First-principles data

PBEsol on HSE06 geometries predicts that interstitial H next to interstitial H in monoclinic ZrO2 [P21/c] (charge +1, spin 1/2, about C1 symmetry, nucleus: Zr with 7 O at 2.07 to 2.27 Å, 3.25 Å from the atom with the most spin) (remark: hardly checked against measurements for such a metal; this charge is never the stable one; much of the isotropic part may be the PAW potential's error; the isotropic part is numerically unsure by about 3 MHz; the orbital term is left out, and may be large; the isotropic part lacks core polarization) has an isotropic ⁹¹Zr HFCC of 18.6 MHz. PBEsol on HSE06 geometries gives La on the Hf site (LaHf) in Hf1 O4 Zr1 [Pc] (polar orthorhombic phase, Hf and Zr in alternate (001) planes, charge +2, spin 3/2, about C1 symmetry, nucleus: Zr with 7 O at 2.03 to 2.28 Å, 7.65 Å from the atom with the most spin) (remark: a lower, rearranged state exists; the defect's images may have set the spin's place; the isotropic part is numerically unsure by about 3 MHz; the isotropic part lacks core polarization) an isotropic ⁹¹Zr HFCC of -2.80 MHz.